Calculated properties

An aluminum-for-lanthanum substitution next to a fluorine-for-oxygen substitution in A-type lanthanum oxide (charge +1, on the O site with 6 La at 2.73 Å, atom: F with 5 La at 2.56 to 2.88 Å and 6 O at 2.95 to 3.21 Å, part of the defect) was studied in DFT (r2SCAN), where its net Bader charge on F in the ground state equals -0.85 e.
Within ωB97M-V/SMD//B3LYP-D4, the second intermediate in the aqueous cleavage of the Si-N bond of Si(NH2)F2-N(SiH3)2 (a cluster model of silicon nitride) by F⁻ with NH4⁺ (3 further explicit waters, etchant at 1 mol/L, its parts already together, associative path; at this point: adduct) is found to have a Si–N(leaving group) Wiberg bond index of 0.76, an IAO charge on the central Si atom of 1.96 e and a partial charge on the leaving nitrogen from intrinsic atomic orbital analysis of -1.32 e.